At the DFT-r2SCAN level, Ir4Ge3 (space group Cmcm) shows a density of 14.71 g/cm³, an energy above competing phases of 187 meV/atom, a cohesive energy of 5.83 eV/atom and a states at Fermi level of 0.41 per eV per atom.
At the r2SCAN+rVV10 level, ScAs3Se6 (space group P-1) shows a formation energy of -0.58 eV per atom.
According to DFT-r2SCAN, PdFe6 (space group C2/m) has a formation energy of -0.03 eV per atom.
At the r2SCAN+rVV10 level, Bi2VTe5 (space group R-3m) (remark: the magnetic order is undecided) shows a net magnetic moment of 0.20 μB per atom.
At the DFT-r2SCAN level, the IrZr4Si4 (20-1) surface (space group C2/m) shows a surface energy of 1.95 J/m².
According to DFT-r2SCAN, ZrAu4O4 (space group R-3m) has a volume of 14.4 Å³ per atom.
At the r2SCAN+rVV10 level, RuGa2O7 (space group Pa-3) shows a volume of 13.2 Å³ per atom.
At the DFT-r2SCAN level, FeNb2O3 (space group P4/mmm) shows a largest atomic moment of 3.02 μB, a magnetisation of 0.00 T, a size of the spin polarisation at Fermi level of 0.00 % and a lead of parallel spins over the best other order of -114 meV per magnetic atom.
At the r2SCAN+U level, CoBaP2O7 (space group P-1) shows a net magnetic moment of 0.00 μB per atom.
At the r2SCAN+U level, Sr2YCoO5 (space group P-1) shows a volume of 13.2 Å³ per atom.
At the DFT-r2SCAN level, Cd2Mg3O5 (space group P6_3/mmc) shows a density of 5.76 g/cm³, an energy above competing phases of 118 meV/atom and a cohesive energy of 4.32 eV/atom.
According to DFT-r2SCAN, HfSi2N4 (space group C2/c) has a volume of 11.3 Å³ per atom.
According to r2SCAN+rVV10, ScZrF7 (space group I4/mmm) has a formation energy of -4.07 eV per atom.
At the r2SCAN+rVV10 level, boron trioxide (space group C2) shows a density of 1.44 g/cm³, an energy above competing phases of 87 meV/atom and a cohesive energy of 6.73 eV/atom. In the lab, B2O3 (amorphous) shows a density of 1.84 g/cm³ (293 K). In the lab, B2O3 (phase not stated) shows a cohesive energy of 6.18 eV per atom.
At the DFT-r2SCAN level, Ni6TeO6F6 (space group R-3) shows a calculated least direct gap of 2.24 eV.
According to r2SCAN+U, Mn20Li7O40 (space group Cm) has a formation energy of -1.99 eV per atom.
At the DFT-r2SCAN level, tantalum monofluoride (space group P-1) shows a formation energy of -1.99 eV per atom.
According to DFT-r2SCAN, ZnAg2Tc (space group P4/nmm) (NSP calculation) has a calculated band gap of 0.00 eV.
According to r2SCAN+rVV10, InZn3AsTe3 (space group Pmm2) has a volume of 28.1 Å³ per atom.
According to DFT-r2SCAN, MoMn3N4 (space group I-43m) has a formation energy of -0.52 eV per atom.
According to r2SCAN+U+rVV10, SnMoO4 (space group P213) (no spin) has a volume of 15.6 Å³ per atom.
According to r2SCAN+U, MnSi2B2O8 (space group P-31c) has a density of 3.33 g/cm³ and an energy above competing phases of 28 meV/atom.
At the DFT-r2SCAN level, AlCo4Hf3 (space group P4/mmm) shows a formation energy of -0.44 eV per atom.
According to r2SCAN+U, VTiZrO6 (space group Ama2) has a density of 4.78 g/cm³ and an energy above competing phases of 89 meV/atom.